Calculated properties

- gas-phase ion-pair formation e⁻ + Zr(OMe)4(NHMe2) → Zr(OMe)4⁻ + HNMe2⁺ + e⁻: PBE0-D3(BJ)//ωB97X-D3(BJ) (remark: not checked against measurements) thermochemical threshold E_th(0 K) 9.18 eV